## monoclinic hafnium(IV) oxide [P2_1/c], La(Hf)–F(i) pair
PBE0 results
remark: the host may rearrange around La_Hf–F_i(0); the host may rearrange around F_i(0); F_i can rearrange into a lower defect
binding energy (positive if they attract) (La_Hf(0) + F_i(0) → La_Hf–F_i(0)): 2.40 eV